First-principles data

Task: estimate the r2SCAN result for ordered Cu3Se1.5S0.5 in Cmm2.
Answer: energy of formation -0.21 eV/atom

Q: What does r2SCAN+U+rVV10 give for MnTa2F12 in R-3?
A: The energy of formation is -3.40 eV/atom.

Task: estimate the r2SCAN result for Bi4RuNb11O36 in P-1.
Answer: energy of formation -2.47 eV/atom

Task: estimate the r2SCAN result for VMoReN3 in R-3m.
Answer: energy of formation -0.65 eV/atom

Task: estimate the r2SCAN result for SrH2Te2O8 in C2/c.
Answer: energy of formation -1.39 eV/atom

Task: estimate the r2SCAN+U result for AlTi3O8 in P-4m2.
Answer: energy of formation -3.07 eV/atom

Task: estimate the r2SCAN result for Nb4Fe5Ni2Si in C2/m.
Answer: energy of formation -0.21 eV/atom

Task: estimate the r2SCAN result for Fr2PbO2 in P-1.
Answer: energy of formation -1.31 eV/atom